DFT results

tetragonal BaPdPtSb₂ [No. 139] was studied in PBEsol + spin-orbit coupling, where its free-carrier plasma frequency equals 3.1 eV, its vF,rms equals 0.47 ×10⁶ m/s, its total DOS at the Fermi level (both spins) equals 0.39 per eV per atom, its electron-phonon interaction constant λel-ph equals 0.50, its electron–phonon transport coupling constant λtr equals 0.48 and its energy below which phonons contribute 50% of the transport coupling constant λtr equals 9.2 meV.